DFT results

## InPd5Te2 (space group #139), partner: SrTiO3(001)
r2SCAN+rVV10 results
work of adhesion to SrTiO3(001) by r2SCAN+rVV10: 0.48 J/m²

## In3SnTe4Zr4 (space group #115)
r2SCAN+rVV10 results
work of adhesion to SrTiO3(001) by r2SCAN+rVV10: 0.50 J/m²
wetting ratio with SrTiO3(001) by r2SCAN+rVV10: 0.42